Calculated properties

[PW91] ordered Ga0.5Al0.5P (P3m1), (11-20) face, slab thickness = 9.7 Å: E_vac − E_VBM = 5.59 eV
[DFT (PBEsol)] ordered Cd0.4Hg0.6Se0.2Te0.8 (Imm2), (100) face, slab thickness = 6.8 Å: E_vac − E_VBM = 5.09 eV
[DFT (PBEsol)] ordered Hf0.5Zr0.5O2 (P21/m), (010) face, slab thickness = 5.4 Å: E_vac − E_VBM = 5.56 eV
[PBE+D4] NaC (I41/acd), (110) face, slab thickness = 9.6 Å: E_vac − E_VBM = 4.94 eV